Calculated properties

TASK predicts that interstitial H near the interface of amorphous Al2O3 on SnO(001) (0.0 Å into the SnO from interface 1, bonded to 1 O at charge +1, bonded to 1 Sn at charge -1) (remark: one site in one model; shallow levels aren't counted; its depth differs with its charge) has a stable charge across the gap of SnO of 1 e.